Simulation summary

According to HSE06-D3(BJ) on r2SCAN+rVV10 geometries, one He atom on free-standing monolayer 1H-WS2 with a vacancy of one W and three of its S neighbours (cut from the upper face) (remark: r2SCAN+rVV10 missed its lab check on the few such cases measured; the defect has reconstructed, with an atom moved to another site; partly strain, at r2SCAN+rVV10's lattice constant) has an energy of the penetration transition state with respect to the free gas of 2.05 eV and a barrier to pass through the sheet from the upper-side physisorption well of 2.08 eV. According to rev-vdW-DF2 on r2SCAN+rVV10 geometries, one CO molecule on free-standing monolayer 1H-MoS2 with a hole of one ring (three Mo and three S columns) (remark: r2SCAN+rVV10 missed its lab check on the few such cases measured; the empty sheet may be in a higher spin state; one such state, which may not be the lowest) has an E(chemisorbed) − E(free gas) of -1.66 eV. At the r2SCAN+rVV10 level, an isolated Ar atom on unsupported monolayer MoSe2 (1H phase) with one upper-surface Se vacancy (remark: r2SCAN+rVV10 missed its lab check on the few such cases measured; bonds of the sheet break open; new bonds form within the sheet) shows an energy of the penetration transition state with respect to the free gas of 8.04 eV and a barrier to pass through the sheet from the upper-side physisorption well of 8.19 eV.